Simulation summary

Within PBEsol+DMFT, RuZn$_{6}$ (Fm$\bar{3}$m) is found to have a max. long-lived d moment (PM state) of 0.076 Bohr magnetons, a max. instantaneous d moment of 1.305 Bohr magnetons and a m*/m$_{band}$ of 1.060.
ZrCoNiSi$_{2}$ (I$\bar{4}$m2) (-1% uniaxial strain along [001]) was studied in PBEsol+DMFT, where its max. long-lived d moment (PM state) equals 0.383 Bohr magnetons, its max. instantaneous d moment equals 1.376 Bohr magnetons and its m*/m$_{band}$ equals 1.464.